DFT results

Crystal & Symmetry & Theory & N(E) within ~0.4 eV of E$_{F}$ [states/eV per atom] \\
\hline
Ru$_{2}$PtGa$_{3}$ & P4/mmm & DFT (PBEsol) & 0.502 \\
Mg4Ag2Cu & R-3m & HSE12s & 0.295 \\